DFT (r2SCAN) gives Nd2Ti2O7 (Fd-3m) a formation energy of -3.55 eV/atom. r2SCAN+U gives CuNiV₂O₆ (P1) a formation energy of -1.89 eV/atom. When K2Si2O5 (phase not stated) is measured, the formation enthalpy is -574.7 kcal/mol (single crystal, 298 K). DFT (r2SCAN) predicts that potassium disilicate (K₂Si₂O₅) (C2/c) has a formation energy of -2.64 eV/atom. DFT (r2SCAN) gives Y₃B₂ (P6̄m2) a formation energy of -0.32 eV/atom. PBE0 predicts that ordered Zr₁.₅Ti₀.₅GeO₆ (C2) has a formation energy of -2.92 eV/atom. DFT (r2SCAN) gives Rb2Ca(TeO3)2 (R-3m) a formation energy of -1.84 eV/atom. rev-vdW-DF2 predicts that Si2Se3Cl2 (Amm2) has a formation energy of -0.72 eV/atom. DFT (r2SCAN) gives K2Hg5Se6 (P-4m2) a formation energy of -0.46 eV/atom. DFT (r2SCAN) predicts that K₃PtH₆ (I4/mmm) has a formation energy of -0.42 eV/atom. DFT (r2SCAN) predicts that Ta₆GaSn (Pm3̄) has a formation energy of -0.09 eV/atom. DFT (r2SCAN) gives potassium orthogermanate (K₄GeO₄) (I4̄2m) a formation energy of -1.72 eV/atom. DFT (r2SCAN) predicts that Na₂TaAsO₆ (Fm3̄m) has a formation energy of -2.20 eV/atom.